Simulation summary

V_O with 2 added H near the a-HfO2/a-InGaZn4O7 interface, 1.0 Å deep in a-HfO2, measured from interface 1 by HSE06 (remark: one site in one model; the defect moves or rebonds away from this site; a lower structure may be missing; a nearby site is lower; a lower state of another sort isn't counted; not checked against measurements) → passivation energy gain relative to 2 free H atoms (positive = bound), for charge +2 both with and without the added atoms 3.64 eV
V_O with 2 added H near the a-SiO2/a-InGaZnO4 interface, 5.6 Å deep in a-SiO2, measured from interface 1 by HSE06 (remark: one site in one model; the passivant doesn't stay bonded at the defect; includes a wider rearrangement of the stack; an unsure charge correction; not checked against measurements) → −ΔE for the capture of 2 free H atoms, EF at the VBM of a-InGaZnO4 10.78 eV, energy released on binding 2 free H atoms, for EF at mid-gap of amorphous InGaZnO4 8.16 eV, total detachment energy of 2 H to free atoms, Fermi level at the conduction band edge of amorphous InGaZnO4 5.53 eV
V_O with 2 added H near the a-HfO2/a-In3GaZn2O8 interface, 0.1 Å deep in a-HfO2, measured from interface 1 by HSE06 (remark: one site in one model; a lower structure may be missing; the passivant doesn't stay bonded at the defect; not checked against measurements) → passivation energy gain relative to 2 free H atoms (positive = bound), for charge +2 both with and without the added atoms 4.82 eV
an O vacancy with added 2 H near the interface of amorphous Al2O3 on amorphous InGa3Zn2O8, 1.1 Å into the amorphous InGa3Zn2O8 from interface 1 by r²SCAN (remark: one site in one model; not checked against measurements) → passivation energy gain relative to 2 free H atoms (positive = bound), for charge 0 both with and without the added atoms 5.13 eV
O vacancy with added 2 H near the interface of amorphous HfO2 on monolayer WSe2, 2.0 Å deep in a-HfO2, measured from interface 1 by HISS (remark: one site in one model; the defect moves or rebonds away from this site; includes a wider rearrangement of the stack; a lower structure may be missing; the passivant doesn't stay bonded at the defect; a nearby site is lower; a lower state of another sort isn't counted; an unsure charge correction; not checked against measurements) → binding energy (positive if bound) relative to 2 free H atoms (Fermi level at the VBM of monolayer WSe2) 6.43 eV
V_O with 2 added H near the a-Al2O3/a-InGaZnO4 interface, 1.6 Å deep in a-InGaZnO4, measured from interface 2 by HISS (remark: one site in one model; includes a wider rearrangement of the stack; the passivant doesn't stay bonded at the defect; not checked against measurements) → passivation energy gain relative to 2 free H atoms (positive = bound), for charge +1 both with and without the added atoms 3.68 eV
V_O with 2 added H near the a-Al2O3/a-InGaZn4O7 interface, 0.7 Å deep in a-Al2O3, measured from interface 1 by HSE06 (remark: one site in one model; includes a wider rearrangement of the stack; a lower structure may be missing; not checked against measurements) → passivation energy gain relative to 2 free H atoms (positive = bound), for charge +2 both with and without the added atoms 4.91 eV
V_O with 2 added H near the a-Al2O3/a-SiO2 interface, 2.1 Å deep in a-Al2O3, measured from interface 1 by HSE06 (remark: one site in one model; an unsure charge correction; a lower structure may be missing; the passivant doesn't stay bonded at the defect; not checked against measurements) → −ΔE for the capture of 2 free H atoms, EF at the VBM of a-Al2O3 8.46 eV
Ga vacancy with added 2 H near the interface of amorphous HfO2 on amorphous InGa3Zn2O8, 3.0 Å deep in a-InGa3Zn2O8, measured from interface 1 by r²SCAN (remark: one site in one model; the defect moves or rebonds away from this site; includes a wider rearrangement of the stack; the passivant doesn't stay bonded at the defect; an unsure charge correction; not checked against measurements) → passivation energy gain relative to 2 free H atoms (positive = bound), for charge +2 both with and without the added atoms 9.87 eV, passivation energy gain relative to 2 free H atoms (positive = bound), for charge +1 both with and without the added atoms 8.94 eV, −ΔE for the capture of 2 free H atoms, EF at the VBM of a-InGa3Zn2O8 9.87 eV
V_O with 2 added H near the a-HfO2/a-SiO2 interface, 0.3 Å deep in a-HfO2, measured from interface 1 by r²SCAN (remark: one site in one model; not checked against measurements) → passivation energy gain relative to 2 free H atoms (positive = bound), for charge +1 both with and without the added atoms 4.19 eV, passivation energy gain relative to 2 free H atoms (positive = bound), for charge 0 both with and without the added atoms 5.32 eV, total detachment energy of 2 H to free atoms, Fermi level at the conduction band edge of amorphous HfO2 6.82 eV
O vacancy plus 2 extra H atoms near the interface between (001)-oriented bixbyite In2O3 and an amorphous Al2O3 overlayer, 4.7 Å deep in bixbyite-phase In2O3, relative to interface 1 by HSE06 (remark: one site in one model; not checked against measurements) → passivation energy gain relative to 2 free H atoms (positive = bound), for charge +2 both with and without the added atoms 5.05 eV, binding energy (positive if bound) relative to 2 free H atoms (Fermi level at the CBM of bixbyite In2O3) 5.05 eV
V_O with 2 added H near the a-HfO2/a-In2O3 interface, 1.3 Å deep in a-In2O3, measured from interface 1 by HISS (remark: one site in one model; a nearby site is lower; a lower state of another sort isn't counted; a lower structure may be missing; the passivant doesn't stay bonded at the defect; not checked against measurements) → −ΔE for the capture of 2 free H atoms, EF at the VBM of a-In2O3 10.64 eV, energy released on binding 2 free H atoms, for EF at mid-gap of amorphous In2O3 7.68 eV, total detachment energy of 2 H to free atoms, Fermi level at the conduction band edge of amorphous In2O3 4.71 eV
regular As-As bond with added 2 H near the interface of Al2O3 on As-terminated In0.5Ga0.5As(001), distance from interface 1 1.2 Å, within In0.5Ga0.5As, upper (001) face ending in As and adjoining Al2O3 by r²SCAN (remark: one site in one model; not checked against measurements) → passivation energy gain relative to 2 free H atoms (positive = bound), for charge +1 both with and without the added atoms 4.55 eV, passivation energy gain relative to 2 free H atoms (positive = bound), for charge 0 both with and without the added atoms 4.42 eV, binding energy (positive if bound) relative to 2 free H atoms (Fermi level at the CBM of In0.5Ga0.5As) 4.42 eV
regular C-C bond with added 2 H near the interface of SiO2 on the polar faces of 4H-SiC (model 4), interface 1 (SiO2 on the silicon face, (0001), of 4H-SiC), 1.1 Å into the 4H-SiC by HSE06 (remark: one site in one model; not checked against measurements) → passivation energy gain relative to 2 free H atoms (positive = bound), for charge -1 both with and without the added atoms 4.42 eV, passivation energy gain relative to 2 free H atoms (positive = bound), for charge -2 both with and without the added atoms 5.51 eV
regular Si-Si bond with added 2 H near the interface of SiO2 on Si(001) (model 2), z = 1.9 Å into Si, with z = 0 at interface 1 by HISS (remark: one site in one model; the defect moves or rebonds away from this site; not checked against measurements) → passivation energy gain relative to 2 free H atoms (positive = bound), for charge 0 both with and without the added atoms 4.78 eV, binding energy (positive if bound) relative to 2 free H atoms (Fermi level at the VBM of Si) 4.78 eV, binding energy (positive if bound) relative to 2 free H atoms (Fermi level at mid-gap of Si) 4.78 eV, binding energy (positive if bound) relative to 2 free H atoms (Fermi level at the CBM of Si) 4.78 eV
O vacancy with added 2 H near the interface of amorphous Al2O3 on β-Ga2O3(-201), 1.1 Å into the β-Ga2O3 from interface 1 by r²SCAN (remark: one site in one model; the passivant doesn't stay bonded at the defect; includes a wider rearrangement of the stack; not checked against measurements) → binding energy (positive if bound) relative to 2 free H atoms (Fermi level at the VBM of β-Ga2O3) 9.20 eV, binding energy (positive if bound) relative to 2 free H atoms (Fermi level at mid-gap of β-Ga2O3) 6.03 eV